ordered In0.5Ga0.5P (R3m) (on the lattice of InGaAs2) was studied in DFT (r2SCAN), where its wavenumber of the lowest-lying optical phonon at the Brillouin zone centre (negative if imaginary) equals 73.87 cm^-1.